Zn2CuF6 in Pnnm; r²SCAN+U; opposite-spin valence band edge below the VBM 0.39 eV; spin splitting between the conduction band edges 1.36 eV
K2PuBr5 in Pnma; r²SCAN+U; opposite-spin valence band edge below the VBM 0.71 eV; spin splitting between the conduction band edges 1.66 eV
CsBaMnO4 in Pnma; r²SCAN+U; opposite-spin valence band edge below the VBM 1.27 eV; spin splitting between the conduction band edges 0.84 eV
NiTe4O12 in P1; r²SCAN+U; opposite-spin valence band edge below the VBM 0.01 eV; spin splitting between the conduction band edges 0.02 eV
langasite-type Fe3Sr3SbSi2O14; r²SCAN+U; opposite-spin valence band edge below the VBM 0.19 eV; spin splitting between the conduction band edges 0.16 eV
Np3PbRb3Se8 in R-3m; r²SCAN+rVV10; opposite-spin valence band edge below the VBM 0.52 eV; spin splitting between the conduction band edges 1.01 eV
LaB12H12 in P31c; DFT-r2SCAN; opposite-spin valence band edge below the VBM 5.53 eV; spin splitting between the conduction band edges 0.21 eV
NaMn2O4 in Pnma; r²SCAN+U; opposite-spin valence band edge below the VBM 1.39 eV; spin splitting between the conduction band edges 0.88 eV
ZnCo3F8 in C222; r²SCAN+U; opposite-spin valence band edge below the VBM 0.13 eV; spin splitting between the conduction band edges 0.05 eV
OsCeNaH6 in F-43m; DFT-r2SCAN; opposite-spin valence band edge below the VBM 1.57 eV; spin splitting between the conduction band edges 0.49 eV
In3GdS6 in P2_1/m; DFT-r2SCAN; opposite-spin valence band edge below the VBM 0.04 eV; spin splitting between the conduction band edges 0.02 eV
FeCoLaSrO6 in Cm; r²SCAN+U; opposite-spin valence band edge below the VBM 0.56 eV; spin splitting between the conduction band edges 0.74 eV
turquoise (CuAl6(PO4)4(OH)8·4H2O); r²SCAN+U; opposite-spin valence band edge below the VBM 0.00 eV; spin splitting between the conduction band edges 3.70 eV
Cr2Mn3Si3O12 in Ia-3d; r²SCAN+U; opposite-spin valence band edge below the VBM 1.69 eV; spin splitting between the conduction band edges 0.18 eV
C12H20CuN10O6 in P-1; r²SCAN+rVV10; opposite-spin valence band edge below the VBM 0.28 eV; spin splitting between the conduction band edges 1.16 eV
Cr2CeCsO8 in C2/m; r²SCAN+U; opposite-spin valence band edge below the VBM 2.82 eV; spin splitting between the conduction band edges 0.03 eV